GaN, phosphorus on the nitrogen site, charge +1, spin 1/2, about C1 symmetry, nucleus: Ga with 3 N at 1.93 Å and 1 P at 2.23 Å, 2.23 Å from the atom with the most spin; DD-PBE0 on HSE06 geometries; quadrupole coupling eQVzz/h of ⁶⁹Ga 12.7 MHz; net spin on the atom (in its Voronoi cell) -0.002 electrons
β-Ga₂O₃ (space group #12), zinc on the gallium site, charge +1, spin 1, on the Ga site with 4 O at a mean 1.84 Å, about Cs symmetry, nucleus: Ga with 4 O at 1.82 to 1.87 Å, 3.23 Å from the atom with the most spin; HSE06; quadrupole coupling eQVzz/h of ⁶⁹Ga -23.1 MHz; field-gradient asymmetry η 0.33; net spin on the atom (in its Voronoi cell) -0.005 electrons; net s spin on the atom (in its PAW sphere) -0.003 electrons; net p spin on the atom (in its PAW sphere) -0.005 electrons; net d spin on the atom (in its PAW sphere) 0.003 electrons